First-principles data

1. FeIr3 (space group Pm-3m, No. 221), uniaxial [001] strain of -1.6%: DFT-PBEsol electronic density of states near the Fermi level (within about 0.4 eV) 1.101 states/eV per atom, maximum site-projected spin moment 2.232 Bohr magnetons, magnetocrystalline anisotropy K per atom (K > 0 for an easy axis) -1.310 meV atom⁻¹, MAE per unit volume (positive for easy-axis anisotropy) -15.77 MJ/m³, orbital part of the moment on the most strongly magnetic element 0.098 Bohr magnetons, strain energy per atom 4.256 meV atom⁻¹
2. Hf3Zr2VN6 (space group P3m1, No. 156), +2% (0001) biaxial strain: AM05 electronic density of states near the Fermi level (within about 0.4 eV) 0.451 states/eV per atom